First-principles data

According to r2SCAN-L, a Ni_Ag center in 2H-Ag (1 in 36) has a density of states within about 0.4 eV of the Fermi level of 0.335 states/eV per atom.

At the hybrid DFT (HSE06) level, a neutral v_C center (next to 1 Ta and 5 Ti) in orthorhombic Ti3TaC4 (space group Cmmm, no. 65) (48-atom cell) shows a density of states within about 0.4 eV of the Fermi level of 0.175 states/eV per atom.

According to hybrid DFT (HSE06), a neutral Cu vacancy (5-fold site) in Sr2MgCu3As4 (space group P-4m2) (40-atom cell) has a density of states within about 0.4 eV of the Fermi level of 0.158 states/eV per atom.

According to r2SCAN+SOC, tetragonal ordered SnSi1.5Ge1.5C (space group I-4m2, no. 119) (remark: doubtful: the average over energy may be far from the value at the Fermi level itself, and can even change the other way) has a density of states within about 0.4 eV of the Fermi level of 0.093 states/eV per atom.